Simulation summary

Crystal & Case & Functional & Remark & Thermochemical threshold energy at 0 K [eV] \\
\hline
gas-phase dissociative electron attachment e⁻ + AlMe2(OH) → AlMe2 + OH⁻ & - & B2GP-PLYP-D3(BJ)//ωB97X-D3(BJ) & not checked against measurements & 3.86 \\
polar dissociation of an isolated HC$_{3}$N molecule to NCCC⁻ and H⁺ by electron impact & parent molecule: cyanoacetylene & PBE0-D3(BJ)//ωB97X-D3(BJ) & not checked against measurements & 15.04 \\
gas-phase dissociative electron attachment e⁻ + SbMe3 → SbMe2 + CH3⁻ & - & CCSD(T)//ωB97X-D3(BJ) & not checked against measurements & 2.44 \\
the gas-phase dissociative ionization e⁻ + Lu(OH) → Lu⁺ + OH + 2 e⁻ & - & B2GP-PLYP-D3(BJ)//ωB97X-D3(BJ) & not checked against measurements & 11.26 \\
gas-phase dissociative ionization e⁻ + GaCl3(NCMe) → GaCl2(NCMe)⁺ + Cl + 2 e⁻ & NCMe: acetonitrile & B2GP-PLYP-D3(BJ)//ωB97X-D3(BJ) & not checked against measurements & 10.72 \\
gas-phase ion-pair formation e⁻ + Zr(NH2)2(NMe2)2 → Zr(NH2)(NMe2)2⁺ + NH2⁻ + e⁻ & - & r²SCAN-D4//ωB97X-D3(BJ) & not checked against measurements & 8.85 \\
polar dissociation of an isolated HNO$_{3}$ molecule to NO$_{3}$⁻ and H⁺ by electron impact & parent molecule: nitric acid & B2GP-PLYP-D3(BJ)//ωB97X-D3(BJ) & not checked against measurements & 13.90 \\
gas-phase dissociative ionization e⁻ + WCpH → WH⁺ + Cp + 2 e⁻ & - & r²SCAN-D4//ωB97X-D3(BJ) & not checked against measurements & 12.07 \\
gas-phase dissociative electron attachment e⁻ + NHtBu → (CH3)2CNH + CH3⁻ & parent molecule: tert-butylaminyl radical & PBE0-D3(BJ)//ωB97X-D3(BJ) & not checked against measurements & 0.75 \\
gas-phase ion-pair formation e⁻ + TeMeCl → TeMe⁺ + Cl⁻ + e⁻ & - & ωB97M-V//ωB97X-D3(BJ) & not checked against measurements & 7.39 \\
gas-phase dissociative electron attachment e⁻ + pyrazole → C3H3N2 (SMILES C1=C[N]N=C1) + H⁻ & - & r²SCAN-D4//ωB97X-D3(BJ) & not checked against measurements & 3.88 \\
gas-phase ion-pair formation e⁻ + AsH2(OMe) → AsH(OMe)⁺ + H⁻ + e⁻ & - & ωB97M-V//ωB97X-D3(BJ) & not checked against measurements & 10.09 \\
gas-phase dissociative electron attachment e⁻ + tBuNHNH2 → (CH3)2CNHNH2 + CH3⁻ & parent molecule: tert-butylhydrazine & PBE0-D3(BJ)//ωB97X-D3(BJ) & not checked against measurements & 3.31 \\
electron-induced loss of a singly charged hydrogen cation from gas-phase CoH(CO)$_{3}$ leaving neutral Co(CO)$_{3}$ and 2 free electrons & - & CCSD(T)//ωB97X-D3(BJ) & not checked against measurements; some of this molecule's thresholds have a large triples correction; spin-contaminated & 16.27 \\
electron-induced heterolytic cleavage BHCl$_{2}$ → BHCl⁺ + Cl⁻ in the gas phase & - & PBE0-D3(BJ)//ωB97X-D3(BJ) & not checked against measurements & 9.35 \\
the gas-phase dissociative electron attachment e⁻ + Ir(Me-amd)(C2H4) → Ir(C2H4)⁻ + Me-amd & Me-amd: N,N'-dimethylacetamidinato & r²SCAN-D4//ωB97X-D3(BJ) & not checked against measurements; a ground state's spin is unsure & 2.81 \\
ionizing electron–Rh(NH$_{2}$)$_{2}$ collision in the gas phase that yields the Rh(NH$_{2}$) cation, a neutral NH$_{2}$ fragment and 2 free electrons & - & CCSD(T)//ωB97X-D3(BJ) & not checked against measurements & 10.52 \\
gas-phase dissociative ionization e⁻ + Te(OH)(OiPr) → Te(OH)⁺ + OiPr + 2 e⁻ & - & CCSD(T)//ωB97X-D3(BJ) & not checked against measurements & 11.14 \\
gas-phase electron–SiHI$_{2}$ collision process yielding the SiHI⁺ fragment ion, a neutral I atom and 2 free electrons & - & B2GP-PLYP-D3(BJ)//ωB97X-D3(BJ) & not checked against measurements & 10.61 \\
the gas-phase dissociative ionization e⁻ + WOCl4(OMe2) → WOCl3(OMe2)⁺ + Cl + 2 e⁻ & - & r²SCAN-D4//ωB97X-D3(BJ) & not checked against measurements & 10.20 \\
gas-phase ion-pair formation e⁻ + TaCl2(NMe2) → TaCl2⁻ + NMe2⁺ + e⁻ & - & B2GP-PLYP-D3(BJ)//ωB97X-D3(BJ) & not checked against measurements; a ground state's spin is unsure; the ion is taken intact, though it has a lower isomer & 11.42 \\
the gas-phase dissociative ionization e⁻ + GaF3(py) → GaF2(py) + F⁺ + 2 e⁻ & py: pyridine & B2GP-PLYP-D3(BJ)//ωB97X-D3(BJ) & not checked against measurements & 23.07 \\
electron-induced heterolytic cleavage ClO$_{2}$F → ClOF⁺ + O⁻ in the gas phase & - & PBE0-D3(BJ)//ωB97X-D3(BJ) & not checked against measurements & 12.33 \\
gas-phase dissociative electron attachment e⁻ + HfF(NMe2) → HfF⁻ + NMe2 & - & CCSD(T)//ωB97X-D3(BJ) & not checked against measurements & 3.88 \\